Simulation summary

DFT-r2SCAN gives the (10$\bar{1}$0) surface plane of VMoP$_2$ in P$\bar{3}$m1 (5.4 Å slab) a surface energy of 1.71 J/m2. PET-OMat-S (machine-learned potential) predicts that the (100) surface plane of Sr$_5$Zn$_2$ in C2/c (9.1 Å slab) has a surface energy of 0.26 J/m2. r2SCAN+SOC predicts that the (100) surface plane of Ti$_2$Bi in I4/mmm (10.2 Å slab) has a surface energy of 1.38 J/m2. DFT-r2SCAN predicts that the (100) surface plane of PdZrAs$_2$ in P4/nmm (9.7 Å slab) has a surface energy of 1.27 J/m2. DFT-PBEsol predicts that the (010) surface of Ba2SiO4 in P21/m (8.5 Å film) has a surface energy of 0.59 J/m2. DFT-PBEsol gives the (001) surface of Ba3CaMg in Cmcm (9.3 Å film) a surface energy of 0.39 J/m2. SevenNet-l3i5 (machine-learned potential) gives the (010) surface plane of Ti$_3$Mo$_5$ in C2/m (4.5 Å slab) a surface energy of 2.07 J/m2. PET-MAD-S 1.6 (machine-learned potential) gives the (100) surface plane of Zr$_5$Cu$_2$Al in I4/mmm (8.6 Å slab) a surface energy of 1.76 J/m2. DFT-PBEsol gives the (101) surface plane of Sr$_2$Sb$_2$Te in I4/mmm (16.6 Å slab) a surface energy of 0.44 J/m2. r2SCAN+rVV10 gives the (110) surface plane of Ni$_2$AgCuIn$_8$ in P422 (4.6 Å slab) a surface energy of 0.88 J/m2. DFT-r2SCAN predicts that the (11$\bar{2}$0) surface plane of ordered ZnS$_{0.25}$Se$_{0.75}$ in P3m1 (3.9 Å slab) has a surface energy of 0.33 J/m2. DFT-HSE06 predicts that the (100) surface plane of Ti$_5$WZn$_2$ in I4/mmm (9.0 Å slab) (remark: doubtful: it includes the strain energy of another functional's geometry) has a surface energy of 2.16 J/m2. DFT (LDA) gives the (110) surface plane of LaScGa$_2$ in Fm$\bar{3}$m (5.0 Å slab) (remark: doubtful: it includes the strain energy of another functional's geometry) a surface energy of 1.10 J/m2. DFT-PBEsol predicts that the (001) surface plane of Ba$_4$AgGe in C2/c (12.3 Å slab) has a surface energy of 0.45 J/m2. DFT-r2SCAN predicts that the (100) surface of NaNiO2 in Pmmn (5.6 Å film) has a surface energy of 1.96 J/m2. DFT-r2SCAN gives the (001) surface plane of Mg$_3$RhGa$_2$ in Immm (7.7 Å slab) a surface energy of 0.78 J/m2. HSE12s predicts that the (110) surface of TiNbV in P4/nmm (4.5 Å film) (remark: doubtful: it includes the strain energy of another functional's geometry) has a surface energy of 2.28 J/m2. BEEF-vdW predicts that the (100) surface plane of SrLa$_4$Te$_5$ in I4/mmm (9.1 Å slab) (remark: doubtful: it includes the strain energy of another functional's geometry) has a surface energy of 0.73 J/m2. WC predicts that the (100) surface of Mg2CdZnSe4 in I-42m (5.9 Å film) (remark: doubtful: it includes the strain energy of another functional's geometry) has a surface energy of 1.11 J/m2. DFT-r2SCAN gives the (11$\bar{2}$0) surface plane of Y$_2$SSeH$_2$ in P$\bar{3}$m1 (9.4 Å slab) a surface energy of 1.11 J/m2. optB88-vdW predicts that the (0001) surface plane of FeCo$_4$ in R$\bar{3}$m (12.0 Å slab) (remark: doubtful: it includes the strain energy of another functional's geometry) has a surface energy of 2.97 J/m2. vdW-DF3-opt1 predicts that the (110) surface plane of Rh$_5$Pt$_3$ in P4/mmm (9.6 Å slab) (remark: doubtful: it includes the strain energy of another functional's geometry) has a surface energy of 2.63 J/m2. vdW-DF2 predicts that the (110) surface plane of Y$_5$PdAl$_4$ in P4/mmm (5.0 Å slab) (remark: doubtful: it includes the strain energy of another functional's geometry) has a surface energy of 0.92 J/m2. DFT-PBEsol predicts that the (001) surface plane of RuPd$_2$NiGe$_2$ in P4$_2$/nmc (19.1 Å slab) has a surface energy of 1.42 J/m2.